Calculated properties

Task: estimate the transition-state theory with Eckart tunneling on ωB97M-V//ωB97X-D3(BJ) result for the gas-phase reaction MoOF4 + SiH(OSiH3)3 → Mo(Si(OSiH3)3)(OH)F4 (second reactant: a molecular model of a hydride; surface modeled: silica) (remark: not checked against measurements).
Answer: common logarithm of the limiting high-pressure reaction probability per collision at 100 °C -35.3, common logarithm of the limiting high-pressure reaction probability per collision at 200 °C -29.2, common logarithm of the limiting high-pressure reaction probability per collision at 300 °C -25.1 and common logarithm of the limiting high-pressure reaction probability per collision at 400 °C -22.1

Task: estimate the transition-state theory with Eckart tunneling on ωB97M-V//ωB97X-D3(BJ) result for the gas-phase abstraction Ta((CH3)3CN)(N(CH3)2)3 + H → Ta(CH3C(CH2)(CH3)N)(N(CH3)2)3 + H2 (remark: not checked against measurements).
Answer: common logarithm of the limiting high-pressure reaction probability per collision at 100 °C -7.1, common logarithm of the limiting high-pressure reaction probability per collision at 200 °C -6.0, common logarithm of the limiting high-pressure reaction probability per collision at 300 °C -5.3 and common logarithm of the limiting high-pressure reaction probability per collision at 400 °C -4.7

Q: What does transition-state theory with Eckart tunneling on ωB97M-V//ωB97X-D3(BJ) give for the gas-phase abstraction Ru(PhEt)(chd) + CH3 → Ru(cyclo[C(CHCH3)CHCHCHCHCH])(chd) + CH4 (PhEt: ethylbenzene, chd: 1,3-cyclohexadiene) (remark: not checked against measurements)?
A: The common logarithm of the limiting high-pressure reaction probability per collision at 100 °C is -9.2, the common logarithm of the limiting high-pressure reaction probability per collision at 200 °C is -8.3, the common logarithm of the limiting high-pressure reaction probability per collision at 300 °C is -7.6 and the common logarithm of the limiting high-pressure reaction probability per collision at 400 °C is -7.1.

Task: estimate the transition-state theory with Eckart tunneling on ωB97M-V//ωB97X-D3(BJ) result for the gas-phase oxidative addition MoCp2 + SiH4 → MoH(SiH3)Cp2 (remark: this method missed its lab check on rates; spin-contaminated; needs a change of spin, so may be far slower; may be far slower at low pressure).
Answer: log10 of the fraction of collisions leading to reaction at 100 °C (singlet path, high-pressure limit) -9.4, log10 of the fraction of collisions leading to reaction at 200 °C (singlet path, high-pressure limit) -8.2, log10 of the fraction of collisions leading to reaction at 300 °C (singlet path, high-pressure limit) -7.4 and log10 of the fraction of collisions leading to reaction at 400 °C (singlet path, high-pressure limit) -6.8